DFT results

CoWGe (#189)
functional: PBEsol+DMFT
computed band gap: 0.00 eV

Cu₂Ac₂O₅(110) slab (#12), 7.8 Å film
functional: HISS
computed band gap: 2.32 eV

Nb4InC2P (P-6m2), As substituting for P, 1 in 4
functional: r2SCAN+D3(BJ)
substitution energy: 0.74 eV

La2BiO2 (I4/mmm), Cd substituting for Bi, 1 in 5
functional: HSE06
substitution energy: 1.17 eV

CrAg₂Br₆ (#148), 2D sheet, 1 layer
functional: HSEsol
largest spin moment on one atom: 3.070 μB

Ti4Ga2CN (P-3m1)
functional: HSE06
density of states within about 0.4 eV of the Fermi level: 0.298 states/eV per atom

In₂FeTi₆ (#189), Hf dopant on a Ti site (13-fold site), 1 in 18
functional: r2SCAN+SOC
remark: doubtful: it includes the strain energy of another functional's geometry
substitution energy: 0.04 eV

Sn₂Al₂Sr₃ (#71)
functional: HSE06
computed band gap: 0.00 eV

Rh₆CaAs₄ (#187), Bi dopant on an As site (9-fold site), 1 in 12
functional: SG4
remark: doubtful: it includes the strain energy of another functional's geometry
substitution energy: 2.16 eV

IrWO5 (Amm2), N substituting for O (next to 2 W), 2.86% N
functional: HSE03
density of states within about 0.4 eV of the Fermi level: 0.205 states/eV per atom

D03 Fe3Ga (Fm-3m), V substituting for Ga, 1 in 8
functional: PET-OMat-S (machine-learned potential)
substitution energy: -0.13 eV

GaCuZr(112̄0) slab (#187), 8.3 Å film
functional: r2SCAN
computed band gap: 0.00 eV

Pd5SnGe (P4/mmm), neutral Sn-on-Pd antisite (12-fold site), 28-atom cell, from the pure elements
functional: BEEF-vdW
remark: doubtful: it includes the strain energy of another functional's geometry
formation energy: 1.92 eV

Zn₇NiY₂ (#115), neutral Zn-site vacancy (site 4 of 5), 30-atom cell, from the pure elements
functional: HSE06
remark: doubtful: it includes the strain energy of another functional's geometry
formation energy: 0.41 eV

PdYBC (#129), neutral B-on-C antisite, 32-atom cell
functional: r2SCAN
density of states within about 0.4 eV of the Fermi level: 0.200 states/eV per atom

Ta8Ru (I4/mmm), (110) surface, 20.7 Å film
functional: LDA
density of states within about 0.2 eV of the Fermi level: 1.015 states/eV per atom

CuAuBa (#187), Cd dopant on an Au site, 1 in 8
functional: r2SCAN
remark: doubtful
substitution energy: 1.06 eV

Zr7In (Fm-3m), neutral H interstitial, 32-atom cell, In-rich
functional: SOGGA11
remark: doubtful: it includes the strain energy of another functional's geometry
formation energy: -0.62 eV

Rh₄YB₄ (#137), Ag dopant on a Rh site, 12.5% Ag
functional: rSCAN
density of states within about 0.4 eV of the Fermi level: 0.369 states/eV per atom

stannite-type copper cadmium tin selenide, Ru dopant on a Sn site, 1 in 4
functional: r2SCAN
net spin moment of the cell: 0.001 μB
largest spin moment on one atom: 0.000 μB

VCrB2 (Amm2), neutral V vacancy, 28-atom cell
functional: r2SCAN
density of states within about 0.4 eV of the Fermi level: 0.399 states/eV per atom

FeTi2O5 (P-1), neutral Ti vacancy, 32-atom cell
functional: LDA
net spin moment of the cell: 0.000 μB
largest spin moment on one atom: 4.023 μB

Sc₈C₂N₃ (#12), Si dopant on a C site, 1 in 4
functional: PBEsol
remark: doubtful: the average over energy may be far from the value at the Fermi level itself, and can even change the other way
density of states within about 0.4 eV of the Fermi level: 0.624 states/eV per atom

NiI₃ (#148), 2D sheet, 1 layer
functional: r2SCAN+rVV10
net magnetic moment: 0.26 μB/atom